## Ni2In-type strontium fluoride
RPA@r2SCAN results
energy of formation: -4.0 eV per atom
measured: SrF2 (Fm-3m): formation enthalpy -1214.6 kJ/mol (298 K)